MgCdSe2 (space group P-4m2), Li on Mg's site by r2SCAN+rVV10 with HSE06 band edges (remark: further charges may be stable) => N_unpaired (q = 0) 1, N_unpaired (q = -1) 0.00
Na4HgP2 (space group R-3m), C on P's site by r2SCAN+rVV10 with HSE06 band edges => acceptor ionization energy (0/−1) 1.14 eV, acceptor level (0/−1) below Ec 0.44 eV
zinc-blende indium phosphide, Cd_In-Cd_In associate by DFT-HSE06 (remark: shallow levels aren't counted) => lowest stable charge state -2 e
monoclinic HfO2 (space group P21/c), N on O's site next to Sr on Hf's site by DFT-r2SCAN (remark: the host may rearrange around N_O–Sr_Hf(+4); N_O–Sr_Hf(+4) may not be converged; the host may rearrange around Sr_Hf(0)) => Eb (positive = bound) for (N_O–Sr_Hf)^{+4} from N_O^{+4} + Sr_Hf^{0} 2.04 eV
orthorhombic indium monosulfide (InS) (space group Pnnm), H_i, in the growth regime where the defect forms most readily by r2SCAN with HSE06 band edges => defect formation energy with EF halfway between the VBM and CBM 1.21 eV
hexagonal Ga2CaAs2 (space group P6_3/mmc), Se_As, in the growth regime where the defect forms most readily by r2SCAN with HSE06 band edges => defect formation energy with EF halfway between the VBM and CBM 1.89 eV
triclinic C20H26MnN4O12S2(011) surface (space group P-1), terminated by H over H2O and 2 O by r2SCAN+rVV10 => outward shift δz of outer H atoms with respect to mid-slab 0.11 Å
ZnxMg1−xV2O4 (x = 0.625) (space group I4_1/a), chemically disordered alloy by r2SCAN+U => cell volume per atom 11 Å^3/atom
cubic ordered In0.75Al0.25As (space group P-43m), C_As by DFT-HSE06 => acceptor ionization energy (0/−1) 0.04 eV, acceptor level (0/−1) below Ec 0.99 eV
cubic TiTlLi3S4 (space group P-43m), V_Tl, in the growth regime where the defect forms most readily by r2SCAN+rVV10 with HSE06 band edges (remark: further charges may be stable) => defect formation energy with EF halfway between the VBM and CBM 0.50 eV
monoclinic C4H16I4N2O2Pb(100) surface (space group P2_1/c), terminated by OH over H, H and H, from the bulk band edges by r2SCAN+rVV10 => VBM depth below vacuum 5.7 eV
LiH (space group Fm-3m), Cr on Li's site by DD-RSH-CAM => transition level (+2/0) above Ev 3.02 eV, transition level (+2/0) below Ec 2.07 eV
monoclinic Mn2Te3Se (space group Pm) by r2SCAN+rVV10 => area-normalized exfoliation energy 24.0 meV/Å², E_exfol/atom 102 meV per atom, density of states D(EF) of the free-standing layer 0.40 per eV per atom, ΔV_vac across the monolayer 0.28 eV, net magnetisation M of the isolated layer 6.19 μB per formula unit
rhombohedral sodium lutetium sulfide (NaLuS2) (space group R-3m), Lu_Na by DFT-HSE06 (remark: further charges may be stable) => double donor level (+2/+1) above Ev 3.08 eV, double donor level (+2/+1) below Ec 0.20 eV, donor level (+1/0) above Ev 3.23 eV, donor ionization energy (+1/0) 0.05 eV
akimotoite (magnesium metasilicate), (10-11) surface plane, terminated by O over Si by DFT-r2SCAN => outward shift δz of outer O atoms with respect to mid-slab 0.21 Å
tetragonal Cu2SmGe2(001) surface (space group I4/mmm), terminated by a half layer of Sm over Ge by DFT-r2SCAN => outward shift δz of outer Sm atoms with respect to mid-slab -0.45 Å
orthorhombic yttrium metaborate (YB3O6) (space group Ibam), Cl_O, Wyckoff site 8j, x = 0.07, y = 0.16, z = 0, optimal growth conditions for forming the defect by r2SCAN with HSE06 band edges => defect formation energy at the valence band maximum (q = +1) -1.83 eV, defect formation energy at the valence band maximum (q = 0) 3.86 eV, defect formation energy at the valence band maximum (q = -1) 7.95 eV
monoclinic CoCaBaN2(100) surface (space group C2/m), terminated by N over Ba by DFT-r2SCAN (remark: The ionisation energy lies outside the usual range, so it may be wrong) => offset of the empty surface band minimum below the bulk CBM 0.20 eV, isotropic part of the surface stress tensor (positive for tension) 0.6 N/m
orthorhombic ordered Mg0.75Hg0.25O (space group Cmmm) by r2SCAN with HSE06 band edges (remark: only lower bounds) => p-type Fermi-level pinning energy relative to the valence band maximum 0.30 eV, depth of the n-type pinning level below EC 0.95 eV
changchengite (IrBiS), neutral V_Bi, bismuth chemical potential at its upper limit by DFT-r2SCAN (remark: ends as S on Bi's site beside a vacancy of S) => formation energy E_f 3.3 eV
orthorhombic Sn3CdCs2Se8 (space group P2_12_12_1), Pr_Cd by r2SCAN+rVV10 with HSE06 band edges (remark: further charges may be stable; 4f levels left out) => transition level (+1/−1) above Ev 1.77 eV, transition level (+1/−1) below Ec 0.24 eV
monoclinic C4H6DyFO6(001) surface (space group C2/m), terminated by a half layer of F over 2 H by r2SCAN+rVV10 => specific surface energy 0.4 J/m^2
rhombohedral barium titanate (space group R3m), Cu_Ba by r2SCAN with HSE06 band edges => N_unpaired (q = +1) 0.00, N_unpaired (q = 0) 1, N_unpaired (q = -1) 0.00
ZnSixGe1−xN2 (x = 0.5) (space group Pna2_1), chemically disordered alloy by DFT-r2SCAN => cell volume per atom 11 Å^3/atom
GaAl3As4 (space group P-43m), Fe on Ga's site by r2SCAN with HSE06 band edges => acceptor ionization energy (0/−1) 1.04 eV, acceptor level (0/−1) below Ec 0.85 eV
double perovskite lanthanum zinc titanate(001) surface, terminated by a half layer of La2O2 over 2 O, ZnTi, 2 O and La2O2, from the bulk band edges by DFT-HSE06 => VBM depth below vacuum 6.0 eV
Sc2Mg2Cu2AuZn (space group P-4m2), neutral Mg vacancy, Mg-rich by DFT-r2SCAN (remark: ends as Zn on Mg's site beside a vacancy of Zn) => formation energy E_f 1.2 eV
monoclinic GaY6Te5(10-1) surface (space group C2/m), terminated by Y over Y4GaTe5 by r2SCAN+rVV10 => outward shift δz of outer Y atoms with respect to mid-slab -0.50 Å
Y2(CN2)3 (space group R-3c), Mn on Y's site by r2SCAN with HSE06 band edges => acceptor ionization energy (0/−1) 2.02 eV, acceptor level (0/−1) below Ec 3.21 eV
BaZn3(BO3)2F2 (space group P-3), (01-12) surface, ending in ZnO2F over O, from the bulk band edges by DFT-HSE06 => electron affinity (EA) 2.2 eV
rhombohedral ordered Hg0.5Cd0.5Te0.5Se0.5 (space group R3m), F_Te by DFT-HSE06 => donor level (+1/0) above Ev 0.40 eV, donor ionization energy (+1/0) 0.00 eV
monoclinic InAu2CuO6 (space group C2/c) by r2SCAN+rVV10 => shortest Cu–O bond length 1.85 Å, shortest Au–O bond length 1.95 Å, shortest In–O bond length 2.18 Å